First-principles data

1. rhombohedral BaTiO$_3$ (11$\bar{2}$0)/KCuO$_2$ (110) junction: r2SCAN+rVV10 interfacial dipole 1.95 eV